| compound | symmetry | method | remark | net magnetic moment [μB per atom] |
|---|---|---|---|---|
| CsCd(NO2)3 | No. 146 | r2SCAN meta-GGA | - | 0.0 |
| K2SnH2S3 | P1 | r2SCAN meta-GGA | - | 0.0 |
| SbAsO3 | No. 7 | HSE06+D3 | - | 0.0 |
| KTi3Bi5 | No. 191 | r2SCAN meta-GGA | - | 0.0 |
| K3AuSn4 | No. 59 | r2SCAN meta-GGA | - | 0.0 |
| alpha-Pb3V2O8 | - | r2SCAN meta-GGA | - | 0.0 |
| AgHgGaSe3 | No. 5 | r2SCAN+rVV10 | - | 0.0 |
| MgTa4H6 | No. 166 | r2SCAN meta-GGA | - | 0.0 |
| SrCa3Pd | No. 221 | DFT (PBEsol) | - | 0.0 |
| Mg6COF6 | No. 225 | r2SCAN meta-GGA | - | 0.0 |
| MAX-phase Sc2GaC | - | r2SCAN+rVV10 | - | 0.0 |
| CsBaBi | No. 62 | r2SCAN+rVV10 | - | 0.0 |
| TaRuPt4Si | No. 123 | r2SCAN meta-GGA | the magnetic order is undecided | 0.1 |
| PdSeS | No. 19 | vdW-DF3-opt2 | - | 0.0 |
| Rb2MgSnCl6 | P21 | r2SCAN+rVV10 | - | 0.0 |
| Ti3Ni5P4 | Pm | r2SCAN meta-GGA | - | 0.0 |
| NaBa2IO6 | Fm-3m | r2SCAN meta-GGA | - | 0.0 |
| Ti2TaSi | No. 82 | r2SCAN meta-GGA | - | 0.0 |
| CaTc2P2 | No. 139 | DFT (PBEsol) | - | 0.0 |
| NaOs3O9 | No. 164 | DFT (PBEsol) | - | 0.0 |
| RaWO4 | I41/a | r2SCAN meta-GGA | - | 0.0 |
| Li3CaTaO5 | No. 8 | r2SCAN meta-GGA | - | 0.0 |
| CaCu2H5 | No. 65 | r2SCAN meta-GGA | - | 0.0 |
| ThRhSb | No. 62 | r2SCAN+rVV10 | - | 0.0 |